Computed values

With DFT (r2SCAN), we obtain for ternesite (calcium sulphosilicate) a net magnetic moment μ of 0.00 μB per atom.
Calculations on RbBaVS4 [P21/m] with r2SCAN+rVV10 yield a net magnetic moment μ of 0.00 μB per atom.
Calculations on Rb2V3O8 [P4bm] with r2SCAN+rVV10 (remark: the magnetic order is undecided) yield a net magnetic moment μ of 0.08 μB per atom.
Calculations on NaC5H2O5N3·2H2O [P-1] with hybrid DFT (HSE06) yield a net magnetic moment μ of 0.00 μB per atom.
With DFT (r2SCAN), we obtain for Sr3PbNiO6 [R-3c] (remark: the magnetic order is undecided) a net magnetic moment μ of 0.18 μB per atom.
Calculations on Ni5Mg4Sb4 [R3m] with DFT (PBEsol) yield a net magnetic moment μ of 0.00 μB per atom.
Calculations on Tc3NiO8 [R-3m] with r2SCAN+U+rVV10 yield a net magnetic moment μ of 0.00 μB per atom.
Calculations on Th2PI2 [P-3m1] with vdW-DF3-opt2 yield a net magnetic moment μ of 0.00 μB per atom.
Calculations on Ga2MgLi6 [P-3m1] with r2SCAN+rVV10 yield a net magnetic moment μ of 0.00 μB per atom.
With DFT (r2SCAN), we obtain for Al8Cu4Nd [I4/mmm] (remark: 4f moments left out) a net magnetic moment μ of 0.00 μB per atom.
With hybrid DFT (HSE06), we obtain for Rb3SrNb4P8O32 [C2/m] (remark: the magnetic order is undecided) a net magnetic moment μ of 0.02 μB per atom.
Calculations on V9Fe3Ga4 [P-43m] with DFT (r2SCAN) yield a net magnetic moment μ of 0.56 μB per atom.
With DFT (r2SCAN), we obtain for bixbyite-type thallium sesquioxide a net magnetic moment μ of 0.00 μB per atom.
Calculations on NiPrGe3 [Cmmm] with DFT (r2SCAN) (remark: 4f moments left out) yield a net magnetic moment μ of 0.00 μB per atom.
With DFT (r2SCAN), we obtain for PtRuV2 [Cmmm] a net magnetic moment μ of 0.00 μB per atom.
With DFT (r2SCAN), we obtain for GaSrGe2 [P-3m1] a net magnetic moment μ of 0.00 μB per atom.
With hybrid DFT (HSE06), we obtain for Al2CaSb2O7 [R-3c] a net magnetic moment μ of 0.00 μB per atom.
With DFT (r2SCAN), we obtain for TiAg2Cs2S4 [P42/mcm] a net magnetic moment μ of 0.00 μB per atom.
Calculations on DyFeO3 [Pnma] with r2SCANh (remark: 4f moments left out) yield a net magnetic moment μ of 0.00 μB per atom.
Calculations on SrICl [Pnma] with r2SCAN+rVV10 yield a net magnetic moment μ of 0.00 μB per atom.
Calculations on Mg2V3O8 [P63mc] with hybrid DFT (HSE06) (remark: the magnetic order is undecided) yield a net magnetic moment μ of 0.23 μB per atom.
With DFT (PBEsol), we obtain for orthorhombic trichromium dicarbide a net magnetic moment μ of 0.00 μB per atom.
Calculations on Sc2RuRh [Fm-3m] with r2SCAN+rVV10 yield a net magnetic moment μ of 0.00 μB per atom.
Calculations on Ni15Fe4Si [P4/mmm] with DFT (r2SCAN) (remark: the magnetic order is undecided) yield a net magnetic moment μ of 1.11 μB per atom.